Simulation summary

nickel monoaluminide (#221), randomly distributed Ge_Al substitutional defects, c = 25.0/100 per lattice site, or 50% relative to Al sites only, static ions, directional average | LDA + Kubo-Greenwood on PBEsol geometries | ρ_res: 18.2 μΩ cm | residual electrical resistivity normalized by defect concentration: 0.73 μΩ cm per % of sites